Calculated properties

HfO<sub>2</sub>(001) (monoclinic, aminated, 3.8 bridging NH<sub>2</sub> + 3.8 bridging OH per nm²), Mo atom (in ClMoO2; bonded to 2 O and Cl, and to N and O of the surface) of the adsorbed product of the step N-H* + MoO2Cl2 → N-MoO2Cl* + HCl, adsorbed at a surface density of 0.95 × 10¹⁴ per cm²
functional: HSE06 ΔSCF on r2SCAN+rVV10 geometries
remark: its lab check passed, but had no case like this; the surface is metastable, as it has a lower form; its calibration, in a metal, may not carry over; the product may have lower forms; less sure, as electrons probably drifted into a level that the hole pulls down; functionals disagree widely; less sure for a transition metal in a compound
binding energy E<sub>b</sub> of the molybdenum 3d5/2 level with respect to the vacuum level of the surface without adsorbates (calibrated to one measured line): 237.26 eV